formula, space group, theory, result
Sr2Pt3GeSi4, #115, r2SCAN meta-GGA, density of states at the Fermi level with spin-orbit coupling 0.37 per eV per atom
Ru3PtAl4, R-3m, r2SCAN meta-GGA, dip position in the reflection spectrum 690 nm; dip reflectance 31 %
SrMg2N2, #164, r2SCAN meta-GGA, calculated change in the smallest direct energy gap per unit volumetric strain -6.03 eV; K 102 GPa
La2AuAl6Si4, #166, r2SCAN meta-GGA, shortest Al–Si distance 2.52 Å; shortest Au–Al distance 2.57 Å; shortest La–Si distance 3.10 Å